| Compound | Symmetry | Method | Result |
|---|---|---|---|
| Na2Ni3O7 | P-1 | r2SCAN+U | bulk modulus 94 GPa |
| Th$_{2}$ZrO$_{6}$(01$\bar{1}$1) | No. 164 | r2SCAN | surface energy 0.85 J/m2 |
| Bi$_{4}$TeS$_{5}$ | No. 10 | r2SCAN+rVV10 | density 6.77 g/cm³; energy above competing phases 83 meV/atom; cohesive energy 3.15 eV/atom |
| CsBa$_{4}$Si$_{5}$ | No. 63 | r2SCAN+rVV10 | surface energy of the lowest termination of the easiest face 0.09 J/m² |
| Zr$_{2}$AuC | No. 194 | r2SCAN | density 9.56 g/cm³; energy above competing phases 76 meV/atom; cohesive energy 6.36 eV/atom; states at Fermi level 0.87 per eV per atom |
| Ba2BeS2F2 | Ibam | r2SCAN+rVV10 | computed band gap 3.83 eV |
| Zn2SnSiN4 | Pc | HSE06 | volume 11.8 Å³/atom |
| V$_{5}$W$_{15}$Mo$_{2}$SnBi(001) | No. 107 | r2SCAN | surface energy 0.17 J/m2 |
| Fe3Co3Si2 | Pn-3m | r2SCAN | density 7.66 g/cm³; energy above competing phases 0 meV/atom; cohesive energy 5.07 eV/atom; states at Fermi level 0.18 per eV per atom |
| La$_{2}$GeO$_{4}$S | No. 57 | HSE06 | energy of formation -2.76 eV/atom |
| Li4MgIn2GeTe2S6 | P2 | r2SCAN+rVV10 | energy of formation -1.02 eV/atom |
| Si$_{2}$O$_{3}$Cl$_{2}$ | No. 199 | HSE06 | complexity factor of the electrons in HSE06 1; electron mass in HSE06, in the lightest direction 0.53 mₑ; electron mass in HSE06, in the heaviest direction 0.53 mₑ; least vertical distance from the electrons' band to the next, near its edge, in HSE06 1.96 eV; assured complexity factor of the electrons in HSE06 1; assured density-of-states mass of the electrons in HSE06 0.52 mₑ |